DFT results

r2SCAN meta-GGA predicts that Ag2CdSiS4 [Pmn21] (at 300 K) has a frequency at which the normalised accumulated lattice thermal conductivity reaches 50% of 22 1/cm and a frequency at which the normalised accumulated lattice thermal conductivity reaches 90% of 73 1/cm.